## amorphous HfO₂ layer between (110)-oriented tungsten electrodes with an additional 6.2 oxygen atoms per square nanometre, model's 26 Hf atoms bonded to seven O in the amorphous HfO2 in a stack
PBEsol on r2SCAN geometries results
remark: atoms' shifts narrowly missed their lab check; one small model of the interface; the stack has a lower, rebuilt form; the shift's zero is unsure by a few tenths of an eV; the frozen core made Hf's shifts 21% too large in test molecules
mean initial-state Hf 4f binding-energy shift (relative to the mean line 3 to 5.5 Å from the metal in the amorphous HfO2): 0.06 eV
lowest initial-state Hf 4f binding-energy shift (relative to the mean line 3 to 5.5 Å from the metal in the amorphous HfO2): -0.24 eV
highest initial-state Hf 4f binding-energy shift (relative to the mean line 3 to 5.5 Å from the metal in the amorphous HfO2): 0.42 eV

## HfO₂/Ge(001), model's 16 Hf atoms bonded to six O in the amorphous HfO2 in a stack
PBEsol on HSE06 geometries results
remark: atoms' shifts narrowly missed their lab check; one small model of the interface; the frozen core made Hf's shifts 21% too large in test molecules
mean initial-state Hf 4f binding-energy shift (relative to the mean line inside the amorphous HfO2): 0.01 eV
lowest initial-state Hf 4f binding-energy shift (relative to the mean line inside the amorphous HfO2): -0.52 eV
highest initial-state Hf 4f binding-energy shift (relative to the mean line inside the amorphous HfO2): 0.55 eV

## amorphous HfO2 between TaN(001) electrodes with 4.8 more O per nm², model's 16 Hf atoms bonded to six O in the amorphous HfO2 in a stack
PBEsol on r2SCAN geometries results
remark: atoms' shifts narrowly missed their lab check; one small model of the interface; the stack has a lower, rebuilt form; the shift's zero is unsure by a few tenths of an eV; the frozen core made Hf's shifts 21% too large in test molecules
mean initial-state Hf 4f binding-energy shift (relative to the mean line 3 to 5.5 Å from the metal in the amorphous HfO2): 0.03 eV
lowest initial-state Hf 4f binding-energy shift (relative to the mean line 3 to 5.5 Å from the metal in the amorphous HfO2): -0.70 eV
highest initial-state Hf 4f binding-energy shift (relative to the mean line 3 to 5.5 Å from the metal in the amorphous HfO2): 0.31 eV

## HfO₂/Si(001), model's 16 Hf atoms bonded to seven O in the amorphous HfO2 in a stack
PBEsol on HSE06 geometries results
remark: atoms' shifts narrowly missed their lab check; one small model of the interface; the frozen core made Hf's shifts 21% too large in test molecules
mean initial-state Hf 4f binding-energy shift (relative to the mean line inside the amorphous HfO2): 0.04 eV
lowest initial-state Hf 4f binding-energy shift (relative to the mean line inside the amorphous HfO2): -0.30 eV
highest initial-state Hf 4f binding-energy shift (relative to the mean line inside the amorphous HfO2): 0.56 eV

## TiN(001)/m-HfO₂(010)/TiN(001) stack with 3.7 extra O atoms per nm², model's 40 Hf atoms bonded to seven O in the monoclinic HfO2(010) in a stack
PBEsol on r2SCAN geometries results
remark: atoms' shifts narrowly missed their lab check; one small model of the interface; the shift's zero is unsure by a few tenths of an eV; the frozen core made Hf's shifts 21% too large in test molecules
mean initial-state Hf 4f binding-energy shift (relative to the mean line 3 to 5.5 Å from the metal in the monoclinic HfO2(010)): -0.04 eV
lowest initial-state Hf 4f binding-energy shift (relative to the mean line 3 to 5.5 Å from the metal in the monoclinic HfO2(010)): -0.27 eV
highest initial-state Hf 4f binding-energy shift (relative to the mean line 3 to 5.5 Å from the metal in the monoclinic HfO2(010)): 0.10 eV

## m-HfO₂(001) between two Ti₃AlC(001) contacts, model's 40 Hf atoms bonded to seven O in the monoclinic HfO2(001) in a stack
PBEsol on r2SCAN geometries results
remark: atoms' shifts narrowly missed their lab check; one small model of the interface; the stack's own moments are left out; the shift's zero is unsure by a few tenths of an eV; the frozen core made Hf's shifts 21% too large in test molecules
mean initial-state Hf 4f binding-energy shift (relative to the mean line 3 to 5.5 Å from the metal in the monoclinic HfO2(001)): 0.11 eV
lowest initial-state Hf 4f binding-energy shift (relative to the mean line 3 to 5.5 Å from the metal in the monoclinic HfO2(001)): -0.07 eV
highest initial-state Hf 4f binding-energy shift (relative to the mean line 3 to 5.5 Å from the metal in the monoclinic HfO2(001)): 0.32 eV

## amorphous HfO2 on amorphous InGa3Zn2O8, model's 22 Hf atoms bonded to six O in the amorphous HfO2 in a stack
PBEsol on HSE06 geometries results
remark: atoms' shifts narrowly missed their lab check; one small model of the interface; the frozen core made Hf's shifts 21% too large in test molecules
mean initial-state Hf 4f binding-energy shift (relative to the mean line inside the amorphous HfO2): -0.01 eV
lowest initial-state Hf 4f binding-energy shift (relative to the mean line inside the amorphous HfO2): -0.41 eV
highest initial-state Hf 4f binding-energy shift (relative to the mean line inside the amorphous HfO2): 0.61 eV

## a-HfO₂ on a-Al₂O₃, model's 3 Hf atoms bonded to five O in the amorphous HfO2 in a stack
PBEsol on HSE06 geometries results
remark: atoms' shifts narrowly missed their lab check; one small model of the interface; the frozen core made Hf's shifts 21% too large in test molecules
mean initial-state Hf 4f binding-energy shift (relative to the mean line inside the amorphous HfO2): -0.08 eV
lowest initial-state Hf 4f binding-energy shift (relative to the mean line inside the amorphous HfO2): -0.16 eV
highest initial-state Hf 4f binding-energy shift (relative to the mean line inside the amorphous HfO2): 0.01 eV

## HfSiO₄/Si(001), model's 15 Hf atoms bonded to six O in the amorphous HfSiO4 in a stack
PBEsol on HSE06 geometries results
remark: atoms' shifts narrowly missed their lab check; one small model of the interface; the frozen core made Hf's shifts 21% too large in test molecules
mean initial-state Hf 4f binding-energy shift (relative to the mean line inside the amorphous HfSiO4): 0.07 eV
lowest initial-state Hf 4f binding-energy shift (relative to the mean line inside the amorphous HfSiO4): -0.69 eV
highest initial-state Hf 4f binding-energy shift (relative to the mean line inside the amorphous HfSiO4): 0.67 eV

## a-HfO₂ on monolayer WSe₂, model's 24 Hf atoms bonded to seven O in the amorphous HfO2 in a stack
PBEsol on HSE06+D3(BJ) geometries results
remark: atoms' shifts narrowly missed their lab check; one small model of the interface; the frozen core made Hf's shifts 21% too large in test molecules
mean initial-state Hf 4f binding-energy shift (relative to the mean line inside the amorphous HfO2): 0.07 eV
lowest initial-state Hf 4f binding-energy shift (relative to the mean line inside the amorphous HfO2): -0.43 eV
highest initial-state Hf 4f binding-energy shift (relative to the mean line inside the amorphous HfO2): 0.70 eV

## a-HfO₂ on a-In₃GaZn₂O₈, model's 4 Hf atoms bonded to eight O in the amorphous HfO2 in a stack
PBEsol on HSE06 geometries results
remark: atoms' shifts narrowly missed their lab check; one small model of the interface; the frozen core made Hf's shifts 21% too large in test molecules
mean initial-state Hf 4f binding-energy shift (relative to the mean line inside the amorphous HfO2): -0.01 eV
lowest initial-state Hf 4f binding-energy shift (relative to the mean line inside the amorphous HfO2): -0.38 eV
highest initial-state Hf 4f binding-energy shift (relative to the mean line inside the amorphous HfO2): 0.48 eV

## orthorhombic HfO₂(100)/amorphous SiO₂ stack, model's 3 Hf atoms bonded to six O in the orthorhombic HfO2 in a stack
PBEsol on HSE06 geometries results
remark: atoms' shifts narrowly missed their lab check; one small model of the interface; the frozen core made Hf's shifts 21% too large in test molecules
mean initial-state Hf 4f binding-energy shift (relative to the mean line inside the orthorhombic HfO2): -0.03 eV
lowest initial-state Hf 4f binding-energy shift (relative to the mean line inside the orthorhombic HfO2): -0.38 eV
highest initial-state Hf 4f binding-energy shift (relative to the mean line inside the orthorhombic HfO2): 0.31 eV